compound & space group & functional & optimally tuned short-range exact-exchange fraction [%] & mean-square spread of the Wannier orbital chosen for optimal tuning [Å²] \\
\hline
Cs$_{4}$Br$_{3}$Cl$_{9}$ & #6 & an optimally tuned hybrid (PBE-based) & 41.2 & 6.30 \\
InS & #61 & an optimally tuned hybrid (PBE-based) & 24.2 & 2.67 \\
delafossite CuGaO$_{2}$ & #166 & an optimally tuned hybrid (PBE-based) & 26.0 & 0.97 \\
Th$_{3}$N$_{4}$ & #166 & an optimally tuned hybrid (PBE-based) & 14.8 & 2.49 \\
K$_{2}$BiH & #63 & an optimally tuned hybrid (PBE-based) & 39.0 & 4.05 \\